Simulation summary

[PBEsol on HSE06 geometries] 2H-AlN, W(Al), charge +2, spin 1/2, about Cs symmetry, nucleus: Al with 4 N at 1.85 to 1.99 Å, 3.05 Å from the atom with the most spin, mean of 2 alike (remark: the isotropic part lacks core polarization): a_iso(²⁷Al) = 9.08 MHz, axial part b of the aluminum-27 hyperfine interaction (A∥ = A_iso + 2b) = 0.65 MHz
[HSE06 hybrid DFT] sapphire (Al2O3), Cu(i)–N(O) complex, charge +3, spin 3/2, about C1 symmetry, nucleus: Al with 5 O at 1.78 to 2.03 Å, 1 N at 1.99 Å and 1 Cu at 2.28 Å, 1.99 Å from the atom with the most spin (remark: the isotropic part lacks core polarization): a_iso(²⁷Al) = -9.99 MHz, axial part b of the aluminum-27 hyperfine interaction (A∥ = A_iso + 2b) = 1.03 MHz